Calculated properties

Ru2FeCuO6 (C2/m, #12) by r²SCAN+U => maximum on-site magnetic moment 3.75 μ_B, volume magnetization μ0M 0.00 T, energetic preference for ferromagnetism over the lowest-lying alternative ordering -11 meV per magnetic atom
manganese(II) oxide (P42/mnm, #136) by r²SCAN+U => maximum on-site magnetic moment 3.99 μ_B, volume magnetization μ0M 0.00 T, energetic preference for ferromagnetism over the lowest-lying alternative ordering -126 meV per magnetic atom [expt.: MnO (phase not stated): ordered moment = 4.58 μB (for Mn, type-II antiferromagnetic phase)]
Mn4SiO10 (P-421m) by r²SCAN+U => maximum on-site magnetic moment 2.52 μ_B, volume magnetization μ0M 0.00 T, energetic preference for ferromagnetism over the lowest-lying alternative ordering -31 meV per magnetic atom
TiMnCaN3 (Imm2, #44) by DFT (r2SCAN) => maximum on-site magnetic moment 2.90 μ_B, volume magnetization μ0M 0.00 T, energetic preference for ferromagnetism over the lowest-lying alternative ordering -147 meV per magnetic atom
Ni3GeS5 (P21/m, #11) by r²SCAN+rVV10 => maximum on-site magnetic moment 1.39 μ_B, volume magnetization μ0M 0.04 T
CoRb2O3 (Cmce, #64) by DFT (r2SCAN) => maximum on-site magnetic moment 2.75 μ_B, volume magnetization μ0M 0.00 T, energetic preference for ferromagnetism over the lowest-lying alternative ordering -311 meV per magnetic atom
KCuCl3 (P42/mbc) by r²SCAN+U => maximum on-site magnetic moment 0.49 μ_B, volume magnetization μ0M 0.00 T, energetic preference for ferromagnetism over the lowest-lying alternative ordering -120 meV per magnetic atom
SrCoMoN3 (P-1) by DFT (r2SCAN) => maximum on-site magnetic moment 1.57 μ_B, volume magnetization μ0M 0.00 T, energetic preference for ferromagnetism over the lowest-lying alternative ordering -75 meV per magnetic atom
WCu3O5 (Aem2, #39) by r²SCAN+U (remark: the magnetic order is undecided) => maximum on-site magnetic moment 0.60 μ_B, volume magnetization μ0M 0.10 T, energetic preference for ferromagnetism over the lowest-lying alternative ordering 0.0 meV per magnetic atom
FeNi2F7 (P21212, #18) by r²SCAN+U => maximum on-site magnetic moment 4.08 μ_B, volume magnetization μ0M 0.00 T, energetic preference for ferromagnetism over the lowest-lying alternative ordering -52 meV per magnetic atom
Mg2FeAlMo2O8 (Pmma) by r²SCAN+U => maximum on-site magnetic moment 3.77 μ_B, volume magnetization μ0M 0.00 T, energetic preference for ferromagnetism over the lowest-lying alternative ordering -180.6 meV per magnetic atom
BaVO3 (P63/mmc) by DFT (r2SCAN) => maximum on-site magnetic moment 0.84 μ_B, volume magnetization μ0M 0.18 T, modulus of the electron spin polarization P(EF) 100 %, energetic preference for ferromagnetism over the lowest-lying alternative ordering 33 meV per magnetic atom
PdCoSr (Pnma, #62) by DFT (r2SCAN) => maximum on-site magnetic moment 2.00 μ_B, volume magnetization μ0M 0.00 T, modulus of the electron spin polarization P(EF) 0.00 %, energetic preference for ferromagnetism over the lowest-lying alternative ordering -27 meV per magnetic atom
Co4Nd2CaSr (P3m1, #156) by DFT (r2SCAN) (remark: 4f moments left out) => maximum on-site magnetic moment 1.61 μ_B, volume magnetization μ0M 0.00 T, modulus of the electron spin polarization P(EF) 6 %, energetic preference for ferromagnetism over the lowest-lying alternative ordering -27 meV per magnetic atom
Ti7Mn8Al (Pm-3m) by DFT (r2SCAN) => maximum on-site magnetic moment 2.22 μ_B, volume magnetization μ0M 0.47 T, modulus of the electron spin polarization P(EF) 61 %
MoWAl2O4Cl8 (C2/m, #12) by r²SCAN+U+rVV10 => maximum on-site magnetic moment 0.51 μ_B, volume magnetization μ0M 0.00 T, energetic preference for ferromagnetism over the lowest-lying alternative ordering -1 meV per magnetic atom